First-principles data

formula	symmetry	case	theory	remark	result
β-trisilicon tetranitride	P6_3/m	Mg_{Si}–C_{Si} pair, charge-state-specific ground-state geometry	r2SCAN	not checked against measurements	relaxation volume (charge -1, Fermi level at the valence band top) 4.9 Å³; relaxation volume (charge -1, Fermi level at the conduction band bottom) 2.6 Å³
a Ge dangling bond (backed by two Si and one Ge) near the interface of SiO2 on relaxed Si0.5Ge0.5(001)	-	0.9 Å into the Si0.5Ge0.5 from interface 1, total charge 0, reaction: Ge-H + HF → Ge-F + H2	RPBE	one path at one site in one model; not checked against measurements	energy of the initial state relative to the neutral passivated site alone and HF in the gas 0.17 eV; energy of the transition state relative to the neutral passivated site alone and HF in the gas 1.91 eV; energy of the final state relative to the neutral passivated site alone and HF in the gas 1.02 eV; reaction energy from separated reactants to separated products -0.21 eV
monoclinic hafnium(IV) oxide	P2_1/c	Sc_{Hf}–Nb_{Hf} pair, charge -1, spin 1/2, about C1 symmetry, nucleus: O with 3 Hf at 2.15 to 2.26 Å and 1 Nb at 2.17 Å, 2.17 Å from the atom with the most spin	HSE06	-	isotropic ¹⁷O hyperfine coupling a 1.56 MHz; axial ¹⁷O hyperfine coupling b (A∥ = a + 2b) -3.86 MHz; quadrupole coupling eQVzz/h of ¹⁷O -1.11 MHz; field-gradient asymmetry η 0.20; net spin on the atom (in its Voronoi cell) 0.035 electrons; net p spin on the atom (in its PAW sphere) 0.008 electrons
the reaction CH3CH2I* → C2H5* + I* on Mo(110) precovered with 1.8 CH2CHCHCH2 per nm²	-	1.12 nm² cell	harmonic transition-state theory on optB88-vdW//rev-vdW-DF2	the same calculation in rev-vdW-DF2 missed its lab check on clean surfaces' barriers; the layer has a lower arrangement that the search missed; any barrier to entering the layer is left out; the saddle is mainly another motion than the bond's breaking; further bonds break past the saddle	log10 of the reaction probability per collision from the gas (300 °C, if the layer doesn't block it) 0.0
clean Ge(100)-p(2×2) surface with asymmetric dimers	-	Cl atom (bonded to Ti; one of 3 alike) of intact adsorbed TiCl4, adsorbed at a surface density of 0.78 × 10¹⁴ per cm²	r²SCAN+rVV10	-	bond length Cl-Ti 2.29 Å; height above the adsorbate-free surface's top heavy atom 1.9 Å
[VOCl2(H2O)3]/[VCl2(OH)2(H2O)2]⁻ couple in aqueous solution	-	-	ωB97M-V/C-PCM//B3LYP-D4 with no outer waters and a literature proton hydration energy	the same calculation in ωB97M-V/SMD missed its lab check	standard reduction potential vs SHE 0.24 V
clean Si-Co-Si trilayer-terminated CoSi2(111)	-	C atom (bonded to H, 2 C and Co; one of 5 alike) of intact adsorbed CoCp(CO)2, adsorbed at a surface density of 0.91 × 10¹⁴ per cm²	RPBE ΔSCF on r²SCAN+rVV10 geometries	not checked against measurements; partly dissociated, with a bond stretched by over 18%	core-level C 1s binding-energy shift (relative to C bonded to H, 2 C and Co in gaseous CoCp(CO)2, after adding the adsorbate-free surface's work function) -1.12 eV
tetragonal strontium titanium trioxide	I4/mcm	Al_{Ti} defect, total magnetization (μB): 1 for q = 0, 0 for q = -1	HSE06	one charge is never the lowest (negative U); depends on the cell's size; may include a distortion of the host itself; from an extrapolated curve; such barriers missed their lab check, and real ones can be far lower	Marcus capture barrier (electron capture at charge 0) 0.93 eV; classical capture barrier from the configuration-coordinate curves (hole capture at charge -1) 0.12 eV; Marcus capture barrier (hole capture at charge -1) 0.13 eV
tetragonal P42/nmc Hf0.5Zr0.5O2 with Er substituting 6.25% of the cation sites and charge-compensating vacancies on 1.56% of the O sites	-	epitaxial constraint: polar phase (111), biaxial strain -2%, orientation of lowest energy for this phase, 1 SQS, Hf15Zr15Er2O63	r²SCAN+rVV10	this method missed its lab check; the tetragonal cell is distorted, and is tetragonal only on average	energy relative to the polar Pca21 film -1.1 meV per formula unit
O vacancy near the interface of orthorhombic HfO2(100) on amorphous SiO2	-	3.0 Å into the orthorhombic HfO2 from interface 1, total charge +1, reaction: H in the O vacancy → the vacancy + H on a nearby anion	r2SCAN	one path at one site in one model; only H's modes are counted; not checked against measurements	zero-point correction to the forward barrier (with hydrogen) 0.073 eV; zero-point correction to the forward barrier (with deuterium) 0.052 eV; zero-point correction to the reverse barrier (with hydrogen) -0.045 eV; zero-point correction to the reverse barrier (with deuterium) -0.032 eV; zero-point correction to the reaction energy (with hydrogen) 0.118 eV; zero-point correction to the reaction energy (with deuterium) 0.084 eV
NiCp(NO) adsorbed on Ni-terminated δ-Ni2Si(100) (axes b < a < c) precovered with 3.8 Cl per nm²	-	cell cross-section 1.05 nm^2	rev-vdW-DF2	the layer rearranges into a higher form than its reference, and a lower one may exist; an adsorbate's ring lies on the surface, and has nearly left its metal	Ni-N bond length within the adsorbate 1.85 Å; N-O bond length within the adsorbate 1.19 Å
transition state for diffusion of B into the Si-terminated MnP-type RhSi(011) surface	-	b < a < c, B coverage 1.3 nm⁻², between the lowest-energy site at depth ≤ 2.15 Å and that at 2.15–4.3 Å	rev-vdW-DF2	-	vibrational frequency of B in the fixed host (lower of two modes across the path) 503 cm⁻¹; vibrational frequency of B in the fixed host (higher of two modes across the path) 730 cm⁻¹